Al2InScCu4S4Se4 (space group C2, monoclinic)
functional: hybrid DFT (HSE06)
calculated band-gap energy: 2.19 eV

Cu2HfSSe2 (space group C2/m), (001) surface, 19.9 Å film
functional: hybrid DFT (HSE06)
calculated band-gap energy: 1.45 eV

Pt5In (space group C2/m), (100) surface, 9.2 Å film
functional: hybrid DFT (HSE06)
calculated band-gap energy: 0.00 eV

(11-20)-oriented Al4InP3Sb2 surface (space group R3m, rhombohedral), 4.1 Å thick film
functional: sX-LDA
calculated band-gap energy: 2.17 eV

K4Au2PBi (space group Amm2)
functional: MGGAC
calculated band-gap energy: 1.42 eV

(10-10)-oriented Ga3PdSc2 surface (space group P6_3/mmc, hexagonal), 4.6 Å thick film
functional: DFT-PBEsol
calculated band-gap energy: 0.00 eV

(110)-oriented GaMn2Ge surface (space group I4mm, tetragonal), 3.8 Å thick film
functional: HSE03
calculated band-gap energy: 0.00 eV

Mo6SnPb (space group Pm-3)
functional: DFT (r2SCAN)
calculated band-gap energy: 0.00 eV

(100)-oriented PtRb2Te2 surface (space group Immm, orthorhombic), 4.0 Å thick film
functional: DFT (r2SCAN)
calculated band-gap energy: 0.00 eV

(010)-oriented CuAgCs2O4 surface (space group Amm2, orthorhombic), 5.2 Å thick film
functional: r²SCAN+rVV10
calculated band-gap energy: 1.44 eV

BaO6Br2 (space group C2/c, monoclinic)
functional: HSEsol
calculated band-gap energy: 5.93 eV

V18Cu2NiP3 (space group P3)
functional: hybrid DFT (HSE06)
calculated band-gap energy: 0.00 eV

ordered GaTe0.375Se0.625 (space group Cm, monoclinic), two-dimensional crystal, 1L
functional: HISS
calculated band-gap energy: 2.69 eV

Al2B2PAs3 (space group P1, triclinic)
functional: hybrid DFT (HSE06)
calculated band-gap energy: 1.20 eV

Zr2ZnIn, (100) film, about 11 Å thick ({110} on the underlying tetragonal axes), with Cd for the outermost In
functional: DFT-PBEsol
calculated band-gap energy: 0.00 eV

(110)-oriented Pt5Ru3 surface (space group P4/mmm, tetragonal), 9.6 Å thick film
functional: hybrid DFT (HSE06)
calculated band-gap energy: 0.00 eV